Relaxed structures from a DFT study of one Xe atom in amorphous SiBCN with 8% H (modelled as Si28B24N54C8H10)

They can include metastable forms, forms that only their symmetry keeps from distorting, and reference structures, such as a clean host or a free molecule. Many lattices were held, and may come from another functional. Learned potentials proposed many of the starting structures, and made any amorphous part.

A cell of the film with one added Xe (24 B, 8 C, 10 H, 54 N, 28 Si and 1 Xe atoms), relaxed in r2SCAN+rVV10:
125
Lattice="10.9012 0.1096 -0.1954 0.1128 10.5023 0.195 -0.1975 0.1943 11.1791" pbc="T T T"
B 2.444 1.22 0.028
Si 7.807 2.127 0.022
B 7.482 7.091 0.119
N 2.842 8.202 0.124
N 6.404 1.212 0.236
N 5.031 3.851 0.18
N 0.341 7.426 0.263
Si 3.388 3.755 0.49
N 10.885 3.135 0.651
B 9.939 7.257 0.679
Si 9.954 1.659 0.822
B 1.673 7.603 0.828
N 2.731 2.277 0.992
Si 6.358 4.547 0.998
N 7.205 6.024 1.024
Si 3.464 9.583 0.997
B 0.942 0.057 1.256
H 6.293 1.157 1.258
B 6.124 8.589 1.276
N 5.132 9.625 1.286
N 10.542 0.265 1.624
N 3.174 4.985 1.598
N 8.511 2.118 1.654
B 1.909 5.562 1.896
B 0.432 3.459 2.149
N 9.63 6.852 2.052
N 1.962 7.023 2.088
N 0.75 4.87 2.296
C 2.359 10.37 2.346
Si 7.939 6.755 2.396
N 6.91 8.171 2.431
Si 2.395 1.883 2.582
C 5.723 4.529 2.865
B 8.307 2.096 3.058
Si 3.896 4.614 3.067
Si 10.679 0.868 3.198
Si 10.748 6.029 3.165
C 0.67 2.358 3.318
H 6.806 8.759 3.255
N 3.394 2.945 3.474
N 9.043 1.015 3.737
N 5.711 1.297 3.713
Si 2.316 7.113 3.736
N 7.814 5.835 3.795
Si 5.927 2.984 3.942
N 7.684 3.026 4.011
B 6.392 5.488 3.957
Si 2.373 9.919 4.123
N 3.152 5.692 4.214
B 4.67 0.769 4.288
N 0.689 7.139 4.253
N 3.104 8.437 4.395
C 10.317 4.659 4.515
Si 8.497 4.425 4.556
N 0.719 10.254 4.659
N 3.413 0.461 4.782
B 8.759 0.359 4.855
B 3.425 3.157 4.913
H 3.907 8.353 5.013
Si 0.638 3.101 5.075
H 9.44 6.952 5.107
N 4.817 3.529 5.282
N 5.95 5.745 5.292
B 10.842 9.848 5.525
N 2.233 3.6 5.633
B 0.608 7.295 5.74
H 3.366 0.252 5.792
B 4.98 4.85 5.873
Si 2.657 5.271 5.87
B 10.215 5.305 5.938
N 10.04 6.762 5.92
C 9.271 10.185 6.225
N 8.065 4.676 6.271
N 1.663 6.521 6.407
N 0.227 2.077 6.534
Si 7.125 6.117 6.534
N 7.827 7.741 6.492
C 0.386 8.669 6.61
N 4.061 5.379 6.85
Si 9.56 8.183 6.941
N 5.541 9.653 6.867
Si 9.893 1.109 6.979
B 8.91 3.796 7.105
H 7.684 2.074 7.16
C 10.329 4.45 7.232
N 8.653 2.367 7.285
Si 6.88 8.86 7.332
B 0.174 2.997 7.727
H 2.543 0.72 7.833
B 1.638 6.556 7.81
N 6.27 6.021 8.042
N 2.797 10.212 7.962
Si 1.21 9.376 8.089
Xe 4.927 2.552 8.245
Si 4.579 6.319 8.21
Si 4.452 9.62 8.186
N 1.628 5.208 8.344
B 0.177 4.997 8.535
N 9.61 7.822 8.647
N 4.213 7.986 8.579
N -0.036 10.608 8.654
H 6.854 6.121 8.87
C 1.457 7.684 8.883
N 7.356 8.767 8.983
N 0.223 2.675 9.177
B 2.482 5.052 9.457
B 8.54 8.117 9.508
Si 10.629 1.248 9.619
N 3.64 5.91 9.611
N 5.375 10.125 9.608
N 10.588 5.447 9.681
Si -0.001 7.084 9.811
Si 3.046 7.576 9.799
B 6.305 9.071 9.923
N 9.07 1.567 10.462
H 5.158 3.709 10.463
Si 0.359 3.873 10.514
N 2.057 4.181 10.464
N 3.286 0.609 10.778
Si 4.965 0.405 10.871
H 8.172 4.506 10.945
N 8.62 7.633 10.901
N 7.295 3.979 10.978
N 0.872 0.793 11.089
N 6.258 8.268 11.116

A cell of the film (24 B, 8 C, 10 H, 54 N and 28 Si atoms), relaxed in r2SCAN+rVV10:
124
Lattice="10.9012 0.1096 -0.1954 0.1128 10.5023 0.195 -0.1975 0.1943 11.1791" pbc="T T T"
N 1.036 0.591 0.022
B 2.416 1.233 0.047
B 7.367 7.054 0.023
N 5.045 3.919 0.076
Si 7.783 2.042 0.191
N 7.616 3.741 0.151
N 0.295 7.453 0.229
H 8.493 4.246 0.268
Si 3.386 3.749 0.442
B 9.865 7.241 0.61
N 10.828 3.058 0.691
B 1.662 7.602 0.76
Si 3.508 9.651 0.857
Si 9.944 1.52 0.976
N 2.744 2.284 1.009
N 7.031 6.07 1.016
Si 6.352 4.512 1.088
B 6.141 8.674 1.119
N 5.193 9.76 1.11
B 1.097 10.519 1.578
N 3.172 4.848 1.671
N 10.611 0.181 1.825
N 8.471 1.855 1.809
B 1.909 5.474 1.864
N 9.561 6.81 1.985
N 2.021 6.943 1.968
B 0.392 3.388 2.171
N 0.725 4.813 2.241
Si 7.849 6.805 2.328
N 6.942 8.296 2.287
C 2.507 10.361 2.303
Si 2.402 1.847 2.606
C 5.709 4.32 2.942
H 6.944 8.979 3.041
Si 3.898 4.446 3.13
Si 10.672 5.945 3.053
B 8.396 1.987 3.231
Si 10.641 0.794 3.434
C 0.642 2.316 3.377
N 3.472 2.746 3.594
Si 2.406 7.025 3.615
N 7.72 5.863 3.713
B 6.347 5.379 3.97
Si 2.842 9.931 4.037
N 9.028 0.961 4.091
N 7.743 3.039 4.086
N 0.735 7.012 4.114
Si 6.003 2.762 4.209
N 3.126 5.581 4.217
N 3.297 8.322 4.219
Si 8.476 4.504 4.489
C 10.271 4.679 4.481
N 1.164 10.264 4.622
N 6.318 1.019 4.684
N 3.782 0.323 4.917
H 3.997 8.09 4.92
B 3.419 3.024 5.038
B 7.875 0.775 5.124
Si 0.535 3.099 5.121
H 9.47 7.092 5.062
B 5.231 0.248 5.344
N 5.958 5.628 5.319
N 4.813 3.394 5.451
B 0.593 6.922 5.496
B 0.618 9.559 5.595
N 2.171 3.545 5.684
H 3.237 0.213 5.789
N 10.118 6.861 5.837
Si 2.655 5.231 5.905
B 9.913 5.325 5.948
B 4.998 4.756 5.976
N 8.301 5.117 6.193
N 1.694 6.641 6.329
N 10.793 2.133 6.387
N 7.812 8.01 6.421
C 8.207 0.338 6.532
Si 7.035 6.375 6.569
C 10.81 9.357 6.554
N 5.553 9.924 6.756
Si 9.951 0.6 6.864
N 4.036 5.323 6.89
Si 9.473 8.097 6.931
C 10.27 4.509 7.259
Si 7.217 9.516 7.252
B 8.728 4.297 7.373
B 10.743 3.045 7.565
H 2.498 0.777 7.795
B 1.602 6.637 7.75
N 2.72 10.263 7.912
N 6.309 6.17 8.039
N 7.921 3.497 8.148
H 6.911 3.551 8.12
Si 4.4 9.66 8.071
Si 4.67 6.359 8.171
Si 1.142 9.485 8.219
N 1.627 5.281 8.273
N 4.137 8.026 8.393
B 0.203 5.015 8.511
N 9.562 7.748 8.602
N 10.808 10.676 8.639
C 1.389 7.742 8.811
H 8.281 2.966 8.928
N 7.381 8.922 8.925
N -0.018 2.661 9.236
B 2.474 5.1 9.41
B 8.464 8.115 9.438
N 5.308 10.142 9.459
N 3.624 5.98 9.573
N 10.64 5.448 9.682
Si 3.035 7.636 9.693
Si 10.529 1.23 9.75
Si -0.041 7.076 9.792
B 6.277 9.098 9.792
H 5.037 4.401 10.295
N 2.05 4.172 10.401
Si 0.307 3.846 10.529
N 3.248 0.699 10.64
N 9.012 1.426 10.629
Si 4.945 0.51 10.683
N 8.536 7.583 10.833
N 6.056 1.733 10.932
H 5.499 2.63 11.02
N 6.178 8.27 10.978
N 2.619 8.456 11.212

A cell of the film (24 B, 8 C, 10 H, 54 N and 28 Si atoms), relaxed in r2SCAN+rVV10:
124
Lattice="10.9012 0.1096 -0.1954 0.1128 10.5023 0.195 -0.1975 0.1943 11.1791" pbc="T T T"
B 2.423 1.236 0.042
Si 7.798 2.154 0.035
N 5.017 3.857 0.149
B 7.447 7.131 0.116
N 2.835 8.221 0.142
N 6.372 1.274 0.221
N 0.327 7.437 0.286
Si 3.377 3.756 0.496
N 10.87 3.146 0.666
B 9.919 7.26 0.695
Si 9.937 1.67 0.842
B 1.665 7.613 0.85
N 2.721 2.283 1.016
Si 6.33 4.561 0.996
N 7.132 6.068 1.024
Si 3.453 9.612 0.997
H 6.222 1.258 1.24
B 0.925 0.066 1.275
B 6.119 8.648 1.265
N 5.122 9.678 1.269
N 10.525 0.277 1.643
N 3.163 4.975 1.617
N 8.491 2.127 1.675
B 1.897 5.563 1.909
N 9.599 6.846 2.065
N 1.966 7.021 2.103
B 0.416 3.468 2.166
N 0.735 4.879 2.31
Si 7.898 6.781 2.394
N 6.9 8.221 2.422
C 2.346 10.38 2.355
Si 2.378 1.891 2.608
C 5.69 4.497 2.886
B 8.28 2.091 3.079
Si 3.87 4.605 3.092
Si 10.663 0.881 3.216
Si 10.729 6.026 3.191
H 6.808 8.818 3.241
C 0.652 2.372 3.338
N 3.378 2.941 3.517
N 5.69 1.259 3.722
N 9.024 1.016 3.756
N 7.761 5.846 3.785
Si 2.312 7.103 3.757
Si 5.885 2.945 3.971
N 7.645 3.018 4.037
B 6.363 5.438 3.986
Si 2.358 9.916 4.128
N 3.16 5.688 4.249
B 4.652 0.74 4.314
N 0.685 7.129 4.272
N 3.105 8.44 4.386
Si 8.493 4.428 4.48
C 10.282 4.665 4.517
N 0.705 10.257 4.664
N 3.386 0.458 4.8
B 8.74 0.352 4.87
B 3.401 3.128 4.966
Si 0.608 3.133 5.095
H 9.47 7.022 5.13
H 3.868 8.358 5.052
N 4.806 3.435 5.366
N 5.973 5.619 5.355
B 10.84 9.853 5.538
N 2.209 3.605 5.667
H 3.315 0.268 5.812
B 0.603 7.28 5.766
Si 2.661 5.269 5.91
N 10.054 6.788 5.946
B 4.988 4.746 5.964
B 9.947 5.29 5.994
N 8.274 4.822 6.239
C 9.251 10.184 6.244
N 1.701 6.555 6.423
N 0.202 2.079 6.549
N 7.81 7.748 6.504
Si 7.128 6.137 6.554
C 0.388 8.685 6.628
N 4.065 5.319 6.914
N 5.534 9.665 6.856
Si 9.867 1.118 6.993
Si 9.562 8.201 6.958
H 7.641 2.089 7.119
B 8.924 3.791 7.146
N 8.606 2.378 7.28
C 10.32 4.435 7.276
Si 6.887 8.9 7.325
B 0.166 2.992 7.751
B 1.646 6.588 7.824
H 2.558 0.743 7.873
N 2.8 10.235 7.97
N 6.29 5.978 8.068
Si 1.205 9.401 8.102
Si 4.591 6.311 8.244
Si 4.456 9.643 8.184
N 1.624 5.24 8.36
B 0.181 5.012 8.544
N 10.843 10.728 8.476
N 4.24 8.002 8.603
N 9.604 7.833 8.663
H 6.88 6.096 8.89
C 1.458 7.713 8.903
N 7.366 8.817 8.978
N 0.214 2.674 9.2
B 2.474 5.071 9.474
B 8.534 8.141 9.519
Si 10.611 1.255 9.639
N 3.63 5.935 9.636
N 5.392 10.223 9.572
N 10.591 5.463 9.694
Si 0 7.101 9.829
Si 3.049 7.602 9.814
B 6.317 9.152 9.908
H 5.136 3.732 10.419
N 9.052 1.581 10.481
Si 0.348 3.882 10.527
N 2.05 4.183 10.469
N 3.263 0.639 10.761
Si 4.944 0.456 10.853
N 8.599 7.645 10.912
N 7.299 4.012 11.006
H 8.174 4.541 10.995
N 0.854 0.803 11.109
N 6.253 8.34 11.1

A cell of the film with one added Xe (24 B, 8 C, 10 H, 54 N, 28 Si and 1 Xe atoms), relaxed in r2SCAN+rVV10:
125
Lattice="10.9703 0.2068 0.0665 0.2069 11.0566 -0.1775 0.0675 -0.1808 11.4606" pbc="T T T"
Si 3.737 2.143 0.032
B 9.99 6.78 -0.017
H 2.233 0.411 0.106
B 4.808 7.308 0.113
Si 7.473 7.027 0.253
H 7.707 10.575 0.479
N 8.966 4.258 0.578
N 1.975 6.039 0.639
N 6.874 2.059 0.839
Si 3.361 5.002 0.842
N 4.838 5.974 0.888
B 10.236 4.781 1.124
N 10.47 6.227 1.264
Si 7.92 3.244 1.387
N 0.107 3.495 1.538
B 6.081 5.565 1.648
B 0.885 6.042 1.624
N 4.133 2.098 1.708
B 1.416 3.308 2.037
C 7.251 6.518 1.976
Si 5.742 2.32 2.091
N 6.363 4.063 2.17
N 2.778 4.203 2.279
N 8.9 2.525 2.627
H 1.522 1.239 2.749
N 1.868 2.183 2.684
B 10.103 3.366 2.704
B 3.262 2.725 2.829
H 4.336 9.827 2.818
N 1.194 5.807 3.059
H 6.663 4.315 3.154
B 2.593 5.388 3.231
N 4.5 10.677 3.359
C 6.22 1.434 3.643
B 5.949 10.998 3.582
N 10.211 4.309 3.744
Si 7.243 6.715 3.827
Si 8.068 1.722 3.946
B 0.513 4.865 3.949
N 5.547 7.368 4.039
N 3.751 2.985 4.245
N 3.535 5.657 4.314
N 6.654 10.022 4.39
N 8.641 0.191 4.498
N 7.332 5.078 4.498
B 4.724 6.365 4.733
B 4.001 10.593 4.735
Si 8.896 4.397 4.82
Si 4.945 2.033 4.946
H 9.527 0.308 4.991
Si 5.544 8.786 4.991
B 7.926 10.392 5.041
N 1.299 4.331 5.088
N 8.288 2.823 5.256
Si 3.013 4.197 5.271
N 8.168 7.321 5.307
N 3.827 9.286 5.319
H 8.402 8.302 5.422
Xe 0.571 8.65 5.408
N 4.03 0.722 5.743
N 9.85 5.376 5.924
Si 6.462 4.749 5.998
N 5.307 6.021 6.067
C 5.833 3.003 6.202
B 7.294 2.448 6.297
Si 0.203 4.249 6.399
N 8.249 9.954 6.389
H 9.11 10.366 6.745
Si 8.795 6.401 6.766
C 5.769 8.575 6.8
N 10.424 2.998 7.002
N 3.321 4.104 6.999
B 3.679 0.715 7.125
B 5.652 7.047 7.07
Si 3.962 9.078 7.063
C 7.688 4.931 7.429
N 7.863 1.928 7.492
Si 4.684 3.17 7.643
Si 7.039 9.612 7.6
H 0.605 0.969 7.738
Si 8.85 3.334 7.731
N 3.355 10.636 7.728
C 0.951 4.7 8.037
N 4.045 1.658 8.138
B 2.511 4.764 8.062
N 9.637 7.12 8.154
N 3.441 7.908 8.223
N 6.305 0.121 8.309
N 5.55 6.53 8.443
Si 0.159 2.924 8.53
B 7.218 1.242 8.559
B 4.133 6.635 8.633
N 0.906 1.324 8.654
Si 6.577 5.234 8.939
Si 10.986 6.293 8.965
N 7.556 8.872 9.085
Si 4.815 0.359 9.164
C 5.429 3.786 9.228
N 9.548 3.412 9.3
C 3.262 5.468 9.305
Si 2.022 0.22 9.356
Si 9.091 8.25 9.449
N 10.398 9.411 9.453
B 0.781 8.772 9.599
H 10.182 10.399 9.553
N 1.01 7.316 9.701
Si 3.486 8.832 9.734
N 1.924 9.665 9.743
N 4.865 9.853 9.8
N 7.294 1.794 9.895
B 6.037 2.514 9.895
B 4.098 4.28 9.905
Si 8.997 4.575 10.419
N 7.519 5.489 10.355
N 10.345 5.627 10.387
Si 6.4 9.264 10.4
Si 2.314 6.536 10.535
N 5.184 1.455 10.557
N 2.565 0.926 10.865
N 3.623 7.641 10.958
B 6.715 0.991 11.129
N 3.56 3.619 11.091
N 9.047 7.617 11.145
N 6.131 7.798 11.283
N 7.048 10.591 11.255

A cell of the film with one added Xe (24 B, 8 C, 10 H, 54 N, 28 Si and 1 Xe atoms), relaxed in r2SCAN+rVV10:
125
Lattice="10.9703 0.2068 0.0665 0.2069 11.0566 -0.1775 0.0675 -0.1808 11.4606" pbc="T T T"
Si 3.69 2.14 0.03
B 9.944 6.779 -0.022
H 2.175 0.416 0.102
B 4.76 7.309 0.111
Si 7.426 7.029 0.249
H 7.644 10.565 0.49
N 8.92 4.256 0.574
N 1.93 6.036 0.637
N 6.833 2.053 0.843
Si 3.316 5 0.842
N 4.792 5.974 0.885
B 10.191 4.778 1.119
N 10.426 6.223 1.257
Si 7.877 3.241 1.386
N 11.031 3.7 1.602
B 6.035 5.566 1.645
B 0.84 6.041 1.622
N 4.088 2.096 1.706
B 1.37 3.306 2.034
C 7.204 6.52 1.973
Si 5.696 2.318 2.091
Xe 0.607 9.563 2.069
N 6.318 4.062 2.166
N 2.733 4.202 2.278
N 8.856 2.522 2.627
H 1.479 1.235 2.735
N 1.823 2.181 2.679
B 10.059 3.365 2.703
B 3.216 2.721 2.827
H 4.274 9.842 2.793
N 1.148 5.807 3.059
H 6.617 4.315 3.151
B 2.547 5.385 3.231
N 4.449 10.675 3.357
C 6.173 1.431 3.641
B 5.897 10.996 3.58
N 10.164 4.31 3.741
Si 7.195 6.717 3.825
Si 8.021 1.719 3.944
B 0.467 4.866 3.948
N 5.497 7.365 4.037
N 3.703 2.976 4.245
N 3.489 5.649 4.315
N 6.597 10.02 4.391
N 8.589 0.186 4.499
N 7.283 5.08 4.498
B 4.675 6.36 4.731
B 3.934 10.586 4.727
Si 8.848 4.397 4.818
Si 4.896 2.023 4.946
H 9.479 0.297 4.987
Si 5.473 8.788 4.983
B 7.873 10.385 5.04
N 1.253 4.326 5.085
N 8.24 2.822 5.253
Si 2.966 4.189 5.27
N 8.133 7.322 5.296
N 3.738 9.274 5.305
H 8.381 8.301 5.405
N 3.979 0.709 5.741
N 9.804 5.373 5.922
Si 6.413 4.748 5.997
N 5.258 6.02 6.065
C 5.785 2.997 6.202
B 7.248 2.446 6.296
Si 0.158 4.247 6.397
N 8.204 9.942 6.384
H 9.061 10.36 6.743
Si 8.753 6.405 6.759
C 5.699 8.584 6.792
N 10.379 2.997 7.001
N 3.273 4.09 7.001
B 3.619 0.697 7.123
B 5.594 7.052 7.065
Si 3.881 9.077 7.051
C 7.641 4.935 7.425
N 7.82 1.929 7.49
Si 4.637 3.155 7.644
Si 6.987 9.607 7.593
H 0.565 0.98 7.736
Si 8.805 3.338 7.726
N 3.254 10.627 7.702
C 0.904 4.701 8.035
N 4.003 1.634 8.14
B 2.464 4.758 8.062
N 9.601 7.129 8.142
N 3.383 7.906 8.22
N 6.273 0.12 8.315
N 5.5 6.535 8.439
Si 0.111 2.926 8.53
B 7.182 1.244 8.559
B 4.082 6.636 8.63
N 0.859 1.329 8.656
Si 6.527 5.237 8.933
Si 10.94 6.296 8.961
N 7.506 8.862 9.076
Si 4.791 0.368 9.174
C 5.383 3.784 9.224
Si 1.976 0.217 9.346
N 9.499 3.414 9.296
C 3.215 5.466 9.303
Si 9.045 8.252 9.444
N 10.351 9.414 9.457
B 0.733 8.773 9.605
H 10.136 10.402 9.56
N 0.96 7.316 9.708
Si 3.434 8.834 9.73
N 1.874 9.666 9.748
N 4.816 9.856 9.785
N 7.253 1.795 9.897
B 5.997 2.517 9.897
B 4.052 4.278 9.903
Si 8.946 4.575 10.415
N 7.468 5.49 10.351
N 10.293 5.628 10.379
Si 6.352 9.261 10.391
Si 2.267 6.536 10.534
N 5.144 1.46 10.56
N 2.525 0.922 10.858
N 3.577 7.642 10.954
B 6.678 0.99 11.13
N 3.516 3.618 11.09
N 8.999 7.618 11.141
N 7.003 10.587 11.248
N 6.083 7.8 11.28

A cell of the film with one added Xe (24 B, 8 C, 10 H, 54 N, 28 Si and 1 Xe atoms), relaxed in r2SCAN+rVV10:
125
Lattice="10.9703 0.2068 0.0665 0.2069 11.0566 -0.1775 0.0675 -0.1808 11.4606" pbc="T T T"
Si 3.78 2.128 0.029
B 10.037 6.774 -0.022
H 2.242 0.419 0.114
B 4.853 7.307 0.116
Si 7.519 7.022 0.251
H 7.712 10.555 0.517
N 9.012 4.253 0.576
N 2.023 6.027 0.639
N 6.92 2.053 0.835
Si 3.414 4.999 0.844
N 4.886 5.972 0.888
B 10.283 4.777 1.118
N 10.519 6.222 1.26
Si 7.972 3.234 1.383
N 0.156 3.491 1.53
B 6.129 5.564 1.645
B 0.933 6.034 1.624
N 4.174 2.062 1.718
B 1.463 3.309 2.031
C 7.302 6.51 1.974
Xe 0.73 9.594 2.042
Si 5.792 2.322 2.088
N 6.404 4.059 2.163
N 2.83 4.194 2.277
N 8.954 2.51 2.618
N 1.907 2.185 2.688
B 10.153 3.357 2.697
H 1.52 1.257 2.765
B 3.304 2.732 2.833
H 3.888 0.242 2.865
N 1.241 5.795 3.061
H 6.702 4.306 3.151
B 2.64 5.379 3.236
N 4.559 10.683 3.353
C 6.268 1.43 3.626
B 5.969 10.991 3.563
N 10.259 4.296 3.74
Si 7.292 6.7 3.828
Si 8.111 1.704 3.933
B 0.559 4.853 3.951
N 5.595 7.336 4.04
N 3.802 2.971 4.242
N 3.579 5.637 4.321
N 6.647 10.03 4.412
N 8.657 0.163 4.485
N 7.379 5.06 4.497
B 4.772 6.338 4.735
B 4.018 10.593 4.743
Si 8.943 4.377 4.818
Si 4.988 2.004 4.945
H 9.553 0.256 4.965
Si 5.556 8.765 4.967
B 7.932 10.381 5.042
N 1.345 4.311 5.088
N 8.335 2.8 5.248
Si 3.058 4.179 5.274
N 8.23 7.306 5.297
N 3.842 9.288 5.311
H 8.459 8.29 5.413
N 4.017 0.726 5.753
N 9.897 5.354 5.923
Si 6.509 4.728 5.998
N 5.351 5.997 6.07
C 5.878 2.977 6.203
B 7.343 2.426 6.293
Si 0.25 4.231 6.4
N 8.285 9.927 6.378
H 9.155 10.325 6.726
Si 8.847 6.39 6.757
C 5.791 8.563 6.783
N 10.47 2.982 7.006
N 3.366 4.077 7.003
B 3.685 0.703 7.14
B 5.687 7.034 7.065
Si 3.985 9.071 7.058
C 7.735 4.919 7.427
N 7.914 1.913 7.49
Si 4.73 3.145 7.646
Si 7.073 9.592 7.588
Si 8.895 3.323 7.732
N 3.349 10.619 7.719
H 0.633 0.955 7.755
C 0.997 4.686 8.039
B 2.557 4.744 8.065
N 9.693 7.116 8.141
N 4.085 1.633 8.153
N 3.476 7.898 8.221
N 6.355 0.108 8.306
N 5.591 6.522 8.441
Si 0.201 2.912 8.536
B 7.269 1.228 8.555
B 4.174 6.625 8.632
N 0.941 1.312 8.668
Si 6.62 5.225 8.934
Si 11.033 6.283 8.962
N 7.596 8.854 9.073
Si 4.876 0.353 9.172
C 5.477 3.772 9.226
N 9.59 3.402 9.302
C 3.308 5.452 9.306
Si 2.061 0.203 9.358
Si 9.135 8.241 9.44
N 10.443 9.402 9.453
B 0.825 8.76 9.607
H 10.227 10.388 9.571
N 1.054 7.304 9.706
Si 3.526 8.823 9.734
N 1.965 9.653 9.757
N 4.909 9.844 9.787
N 7.342 1.779 9.893
B 6.087 2.504 9.897
B 4.149 4.268 9.907
Si 9.038 4.569 10.416
N 7.561 5.481 10.351
N 10.387 5.619 10.382
Si 6.446 9.252 10.393
Si 2.361 6.525 10.535
N 5.233 1.446 10.561
N 2.609 0.915 10.868
N 3.671 7.63 10.953
B 6.773 0.978 11.128
N 3.621 3.609 11.102
N 9.092 7.61 11.138
N 7.104 10.578 11.245
N 6.178 7.791 11.28
